First-principles data

Task: estimate the r2SCAN+rVV10 result for bismuth at the selenium position in ordered Mg₀.₅Zn₀.₅Se (No. 115) (alloy with ordered site occupancies).
Answer: minimum Bi–Zn interatomic distance in charge state +3 2.75 angstrom and off-center distance of the Bi dopant, charge state +3 1.14 angstrom